Q: What does PBEsol, with HSE06's band energies give for BaSn3O4 in P-62c (carriers: holes)?
A: The mobility of holes along the most favourable axis, computed using full matrix elements is 21 cm2/V·s, the μh ⊥ c (tetragonal, trigonal or hexagonal) is 21 cm2/V·s, the hole mobility parallel to the c axis of a uniaxial crystal is 20 cm2/V·s, the weighted hole mobility μ(m*_DOS/me)^(3/2) is 47 cm2/V·s, the τm (holes) is 13 fs and the p-type Seebeck coefficient magnitude predicted by that model for 10¹⁸ carriers/cm³ is 520 uV/K.

Q: What does PBEsol, with HSE06's band energies give for ordered Sb2Se1.5S1.5 in P21/m (remark: not converged)?
A: The mobility of holes along the most favourable axis, computed using full matrix elements is 20 cm2/V·s.

Task: estimate the PBEsol, with HSE06's band energies result for CdAs2 in I4122 (carriers: holes) (remark: not converged).
Answer: mobility of holes along the most favourable axis, computed using full matrix elements 140 cm2/V·s, μh ⊥ c (tetragonal, trigonal or hexagonal) 71 cm2/V·s and hole mobility parallel to the c axis of a uniaxial crystal 140 cm2/V·s

Task: estimate the PBEsol, with HSE06's band energies result for Sr2SiSe2S2 in Ama2.
Answer: mobility of holes along the most favourable axis, computed using full matrix elements 11 cm2/V·s, p-type Seebeck coefficient magnitude predicted by that model for 10¹⁸ carriers/cm³ 500 uV/K, hole density-of-states effective mass (HSE06 bands) 1.29 m_e, product of the electron mobility and the 3/2 power of the relative DOS effective mass 15 cm2/V·s, weighted hole mobility μ(m*_DOS/me)^(3/2) 14 cm2/V·s and ambipolar mobility 13.6 cm2/V·s